ScAlP2 (space group R3m) / DFT-PBEsol / harmonic average of the effective mass of holes over crystal directions 0.575 m_e